Compound	Space group	Theory	Absorption cross section per unit volume of a small sphere in water from 400 to 700 nm [μm²/μm³]	Absorption cross section per unit volume of a small sphere in water from 700 to 1350 nm [μm²/μm³]
Ba3GaSb2O9	P-3m1	DFT (r2SCAN)	4.7	25